formula  space group  theory  DOS(E_F) (with SOC) [per eV per atom]
AuCoZr  Cmcm, #63  r2SCAN  0.43